Crystal & Symmetry & Case & Theory & Remark & Result \\
\hline
orthorhombic NbCrCo & Amm2, No. 38 & neutral antisite Nb on the Co sublattice (next to 4 Co, 2 Cr and 6 Nb), 36-atom supercell, elemental reference states & SCAN+rVV10 & doubtful: it includes the strain energy of another functional's geometry & formation enthalpy 0.84 eV \\
monoclinic Ta$_{10}$AlZn & C2/m, No. 12 & - & DFT (PBEsol) & - & average DOS within approximately ±0.4 eV of the Fermi level 0.942 states/eV per atom; formation energy referenced to the Cmmm phases of Ta$_5$Al and Ta$_5$Zn -0.771 meV/atom \\